First-principles data

Formula, Space group, Case, Theory, Result, expt.
monoclinic HfSn₃S₈, "C2/m, No. 12", "under biaxial strain of +1.5% in the (100) plane, other dimensions fixed", PBE+D3(BJ), computed band gap 0.38 eV, -
Sn2Si3, Cm, -2% biaxial strain in the (001) plane, PBEsol, computed band gap 0.00 eV, -
trigonal Ga₂AlPAs₂, "P3m1, No. 156", "under biaxial strain of +1.5% in the (112̄0) plane, other dimensions fixed", GW (G0W0 from PBE), computed band gap 1.28 eV, -
rhombohedral CaFe₂HfO₆, "R32, No. 155", at 6 GPa, SevenNet-0 (machine-learned potential), volume 11.0 Å³/atom, -
rhombohedral LiScO₂, "R3̄m, No. 166", -, PBEsol, density 3.473 g/cm³; mean distance to the nearest neighbour 2.132 Å; lattice constant a 3.087 Å; lattice constant c 14.59 Å; mean distance from the Sc site to its 6 nearest neighbours 2.106 Å, -
trigonal ZrSeTe, "P3m1, No. 156", -, PBE+D3(BJ), volume 26.5 Å³/atom, -
cubic K₂ReBr₆, "Fm3̄m, No. 225", constrained to the K₂ReCl₆ lattice, r2SCAN, bulk modulus 45 GPa, -
rhombohedral PbZnS₂, "R3̄m, No. 166", -, SevenNet-l3i5 (machine-learned potential), elastic constant C11 65.33 GPa; elastic constant C12 80.09 GPa; elastic constant C13 48.88 GPa; elastic constant C33 116.6 GPa; elastic constant C44 15.99 GPa, -
cubic perovskite SrTiO₃, -, biaxially strained by +1.5% in the (001) plane, rigid-ion Morse (force field), "energy relative to the unstrained cell 4.143 meV/atom; mean in-plane stress, positive in tension 3.579 GPa", -
Ni2Ga, P63/mmc, -, PBE, density 8.684 g/cm³; mean distance to the nearest neighbour 2.398 Å; lattice constant a 4.051 Å; lattice constant c 5.035 Å; mean distance from the Ni site to its first shell of neighbours 2.596 Å, "a = 3.99, c = 4.97 Å (B8)"
hexagonal B₂NSb, "P6̄m2, No. 187", -, LDA, energy of formation 1.53 eV/atom, -
monoclinic Mo₂Ru₃Co, "Cm, No. 8", +1.6% [010] uniaxial strain, PBE, lattice constant a 9.766 Å; lattice constant b 2.788 Å; lattice constant c 6.372 Å; density 10.95 g/cm³; mean distance to the nearest neighbour 2.628 Å; shortest distance from Co to its first shell of neighbours 2.615 Å, -